Computed values

According to r2SCAN+U+rVV10, Cs3NaMnCl6 in R-3c has a mean atomic volume of 31.1 A^3/atom.

According to r2SCAN meta-GGA, Ni2PdGe2 in Pm has a DOS(E_F) of 0.43 per eV per atom.

According to r2SCAN+U, trirutile manganese antimonate has an average Bader charge of Mn of 1.60 e, an average Bader charge of Sb of 3.09 e and an average Bader charge of O of -1.30 e.

According to HSE06 hybrid DFT, TlCu3S2 in C2/m, No. 12 has a calculated minimum direct band gap of 1.32 eV, a calculated band gap including spin-orbit coupling of 1.00 eV and a calculated lowest direct energy gap with spin–orbit effects of 1.24 eV.

At the r2SCAN meta-GGA level, Sr2Ag2ZrS5 in C2/m, No. 12 shows a DOS effective mass m_d* of the conduction band of 0.85 m₀, a conduction-band effective DOS at 300 K of 2e+19 cm⁻³, an energy separation to the next conduction band of 1.39 eV, a m_h* of 0.64 m₀, a hole DOS effective mass of 0.76 m₀ and a VB effective density of states at 300 K of 1.7e+19 cm⁻³.

According to r2SCAN+SOC, SrZnZr2N4 in Cmcm, No. 63 has a VB spin splitting of 0.00 meV, a spin-splitting coefficient α_VB of 0.00 eV Å, a conduction band spin-splitting energy of 0.00 meV and a spin-splitting parameter α of the conduction band of 0.00 eV Å.

According to r2SCAN+rVV10, Ba6Hf5S16 in I4/mmm, No. 139 has a mean Bader atomic volume of barium of 27.4 Å^3, a mean Bader atomic volume of hafnium of 11.7 Å^3 and a mean Bader atomic volume of sulfur of 28.8 Å^3.

According to r2SCAN meta-GGA, BiSc2NbO8 in Cmmm, No. 65 has a mean atomic volume of 12.4 A^3/atom.

At the r2SCAN meta-GGA level, Ca2Ir2Si2C in C2/m, No. 12 (remark: metallic, and in good metals electrons carry most of the heat) shows a bulk/shear modulus ratio of 1.74, a longitudinal elastic wave velocity (v_l) of 5.18 km/s, a v_t of 2.96 km/s, an average acoustic velocity of 3.29 km/s, a θ_Debye of 379 K and a minimum lattice contribution to the thermal conductivity of 0.93 W/m-K.

According to r2SCAN meta-GGA, Pd4GaBi5 in C2/m, No. 12 has an Im ε_inter at ħω = 0.5 eV of 74, an Im ε_inter at ħω = 0.75 eV of 51, an Im ε_inter at ħω = 1 eV of 43, an Im ε_inter at ħω = 1.25 eV of 35, an Im ε_inter at ħω = 1.5 eV of 30 and an Im ε_inter at ħω = 2 eV of 23.

According to HSE06 hybrid DFT, KScCrBr6 in C2/c, No. 15 has a largest magnitude of the magnetisation integrated over one Cr-centred atomic sphere of 3.57 Bohr magnetons.

At the r2SCAN+rVV10 level, K2MgP2S6 in P21/c, No. 14 shows an average Bader charge of K of 0.86 e, an average Bader charge of Mg of 1.70 e, an average Bader charge of P of 1.37 e and an average Bader charge of S of -1.02 e.

According to r2SCAN meta-GGA, IrPd3 in I4/mmm, No. 139 has a nearest-neighbour Ir–Pd distance of 2.74 angstrom and a shortest Pd–Pd distance of 2.74 angstrom.

According to r2SCAN+SOC, K2PdTe2 in Immm, No. 71 has a band gap E_g including spin-orbit coupling (r2SCAN) of 0.53 eV.

At the r2SCAN+rVV10 level, Bi2S2BrCl in Pmm2, No. 25 shows a conduction-band effective mass along b of 0.10 m₀, an electron effective mass along [100] of 0.93 m₀ and an electron effective mass along c of 1.8 m₀.

According to r2SCAN meta-GGA, Ti3VRu2 in P4/mmm, No. 123 has an unscreened free-carrier plasma energy ħω_p of 3.36 eV, a lowest of the three principal unscreened plasma energies of 3.04 eV, an energy of the lowest plasmon mode of 10.16 eV, a fraction of incident sunlight absorbed by an opaque specimen of 44 %, a visible light transmittance of a 10 nm film of 13 % and a width of the hyperbolic region of 0.00 eV.

At the r2SCAN+rVV10 level, Ag4SbSe4 in C2/m, No. 12 shows an elastic stiffness constant C46 of -4.4 GPa.

At the r2SCAN meta-GGA level, PrEr3S6 in P21/m, No. 11 shows an elastic stiffness constant C44 of 41.4 GPa, an elastic stiffness constant C55 of 38.4 GPa, an elastic stiffness constant C66 of 28.6 GPa, an elastic stiffness constant C15 of 0.6 GPa, an elastic stiffness constant C25 of -1.0 GPa and an elastic stiffness constant C35 of -9.9 GPa.

According to r2SCAN shifted to the HSE06 gap, Ba2InO3Cl in P4/nmm has a direct optical absorption onset E_onset at 1 μm⁻¹ of 4.14 eV, a calculated absorption onset energy minus bandgap of 0.74 eV, a direct optical absorption onset E_onset at 10 μm⁻¹ of 4.80 eV, an α_dir(589 nm) of 0.00 per μm and a theoretical maximum power conversion efficiency of a 0.5 μm thick solar cell from direct absorption of 0.0 %.

According to r2SCAN meta-GGA, Ba2AgZn4Ge3 in P-4m2, No. 115 has a 450 nm reflectance of 53 %, a 550 nm reflectance of 55 %, a 633 nm reflectance of 53 % and a 650 nm reflectance of 52 %.

At the r2SCAN+U level, Li2BaMnV2O8 in P-3, No. 147 shows a DOS effective mass m_d* of the conduction band of 10 m₀, a conduction-band effective DOS at 300 K of 8.1e+20 cm⁻³, an energy offset of the next same-spin conduction band of 0.00 eV, a m_h* of 13 m₀, a hole DOS effective mass of 11 m₀ and a VB effective density of states at 300 K of 9.5e+20 cm⁻³.

At the r2SCAN meta-GGA level, CoNi8Rh4 in C2/m, No. 12 shows a saturation magnetization of 0.93 T and a spin polarisation at the Fermi level of -60 %.

At the r2SCAN meta-GGA level, Ti5Ru4Ag in P4/mmm, No. 123 shows a mean atomic volume of 15.0 A^3/atom.

According to r2SCAN meta-GGA, ZrRuGa in P-62m has a 4d orbital population per Zr atom (occupied states) of 3.0, a barycentre of the filled part of the Zr 4d band referenced to the Fermi energy of -2.26 eV, a 4d orbital population per Ru atom (occupied states) of 7.3, a barycentre of the filled part of the Ru 4d band referenced to the Fermi energy of -2.33 eV, a 4s orbital population per Ga atom (occupied states) of 1.1 and a barycentre of the filled part of the Ga 4s band referenced to the Fermi energy of -7.08 eV.